Computed values

compound & symmetry & system & theory & remark & result \\
\hline
C$_2$H$_2$(a) → 2 CH(a) over Ir(111) & - & - & RPBE//rev-vdW-DF2 & not checked against measurements & surface reaction energy ΔE, each adsorbate in its own cell -0.58 eV \\
AuF$_3$⁺ → AuF$_2$⁺ + F (gas phase) & - & - & ωB97M-V//ωB97X-D3(BJ) & not checked against measurements & dissociation energy D_0 1.07 eV \\
a CuInP2S6-type monolayer of CuInP2S6 & - & at -1% biaxial strain, uniform polarization reversal at fixed lattice & r2SCAN+rVV10 & not checked against measurements & switching barrier 220.05 meV per 10-atom cell \\
methyl-terminated amorphous SiO$_2$ with residual OH (2.8 Si-CH$_3$ and 1.4 OH per nm²), a model of SiOCH & - & bis(ethylcyclopentadienyl)ruthenium adsorbed on a full inhibitor layer of butylphosphonic acid (bound by BuPO3H2 + OH* → PC4H10O3* + H2O; 0.7 per nm²), lateral cell area: 1.45 nm² & transition-state theory on optB88-vdW//r2SCAN+rVV10 & not checked against measurements; one patch of a glass that a learned potential made; the slab may have a lower form; with estimated vibrations & Arrhenius E$_{des}$ for intact molecular desorption at 250 °C 1.05 eV; log10[k$_{des}$,mol (s⁻¹)] at 150 °C 5.7; log10[k$_{des}$,mol (s⁻¹)] at 250 °C 8.1; log10[k$_{des}$,mol (s⁻¹)] at 350 °C 9.7 \\
a-Si$_3$N$_4$ slab terminated by NH$_2$ (4.3 nm⁻²) and NH (4.3 nm⁻²) & - & reaction N-H* + Hf(NEtMe)4 → N-Hf(NEtMe)3* + HNEtMe (Hf(NEtMe)4 = tetrakis(ethylmethylamido)hafnium) at a full inhibitor layer of butanal (bound by butanal → C4H8O*; 0.9 per nm²), in-plane cell area 1.16 nm², pressure of the gas 10 Pa & transition-state theory on HSE06-D3(BJ)//r2SCAN+rVV10 & not checked against measurements; crowded by its periodic images; its edge-sharing tetrahedra may be unusually reactive; one patch of a glass that a learned potential made; the slab has a lower form; with estimated vibrations & Arrhenius activation energy of the surface reaction starting from the adsorbed state at 250 °C 0.55 eV; log k (base 10, k in s⁻¹) for the surface reaction from the adsorbed state at 250 °C 5.8 \\
intermetallic La$_2$Zn$_5$Pb & Cmcm & r2SCAN cell and atomic positions, with b > c > a & HSE06 + Boltzmann transport with a constant mean free path & not checked against measurements & transverse Lorentz-force magnetoresistance Δρ/ρ (mean over three axes, B × MFP = 100 T nm) 2.6 %; transverse Lorentz-force magnetoresistance Δρ/ρ (mean over three axes, B × MFP = 1000 T nm) 70 %; ordinary (orbital) longitudinal magnetoresistance averaged over three axes at a field–mean-free-path product of 100 T nm 1.5 %; ordinary (orbital) longitudinal magnetoresistance averaged over three axes at a field–mean-free-path product of 1000 T nm 36 % \\
a (110) superlattice of rutile TiO2 and SiO2 & - & 1 and 1 cation planes in turn, stress-free, space group Pmm2, the ideal rutile cell's axes a ≤ b, single domain at 0 K and fixed strain & r2SCAN+rVV10 with PBEsol's Born charges and ε∞ & this method missed its lab check; the cell is polar, so this may be a frozen ferroelectric's response; undoped rutile TiO2 comes out much too soft & average static dielectric constant 40.4; static dielectric constant perpendicular to the layers 24.9; total (electronic + ionic) dielectric constant along a 35.3; static dielectric tensor component ε$_{bb}$ 35.3; static dielectric tensor component ε$_{cc}$ 50.6 \\
unsupported (100) nanosheet comprising 6 cationic layers of m-ZrO$_2$ (P21/c) & - & 2 O per face in a 28 Å² surface unit cell, each replaced with 2 F & r2SCAN+rVV10 & not checked against measurements & effective coordination number (ECN) in cation layer 1 from the surface, top and bottom averaged 6.7; effective coordination number (ECN) in cation layer 2 from the surface, top and bottom averaged 6.7; effective coordination number (ECN) in cation layer 3 from the surface, top and bottom averaged 6.7 \\
amorphous In-Ga oxide (In:Ga = 1:5) & - & Ga atom (bonded to 4 O; 3.64 Å from the defect) at an O vacancy (charge 0; the missing O was bonded to 3 Ga; nearest metals Ga at 1.5 Å, Ga at 1.8 Å, Ga at 2.1 Å, Ga at 3.2 Å and Ga at 3.5 Å) & HSE06 on r2SCAN geometries & such values missed their lab check; a learned potential made the glass & ⁷¹Ga quadrupolar coupling constant C_Q -20.8 MHz \\
bare TiC(100) & - & reaction H2 → H* + H*, 1.21 nm² cell & rev-vdW-DF2//r2SCAN+rVV10 & r2SCAN+rVV10 missed its lab check on barriers & ΔE‡ (from the adsorbed state) 0.80 eV; transition-state energy relative to the separated reactants 0.67 eV \\
hexagonal GaN & - & pair made of a missing Ga atom and a substitutional As impurity at the N site, total magnetic moment 1 μB for q = -2 and 0 μB for q = -3 & HSE06 hybrid DFT & such barriers missed their lab check, and real ones can be far lower & classical electron-capture energy barrier from the crossing of the configuration-coordinate curves, initial charge -2 0.04 eV; Marcus electron-capture barrier, q = -2 0.04 eV \\
bare amorphous InGaZnO4 & - & F atom (bonded to Si, and to Ga of the surface) of intact adsorbed SiF4, coverage 0.86 per nm² & r2SCAN on r2SCAN+rVV10 geometries & one small patch, and a learned potential made the glass & ground-state Bader charge of F -0.82 e; F Bader charge (core-hole state, incl. hole charge) -0.04 e; Bader electron gain ΔN of the adsorbate in response to core ionization (overestimates the transferred charge) 0.19 \\